Q: What does r²SCAN+rVV10 give for CsYMgS3 [Cmcm]?
A: The crystallographic density Dx is 3.39 g/cm3, the decomposition energy (negative if stable) is 39 meV per atom and the cohesive energy is 4.67 eV/atom.

Task: estimate the HSE result for MgAs2O6 [No. 162].
Answer: net magnetic moment μ 0.0 μB/atom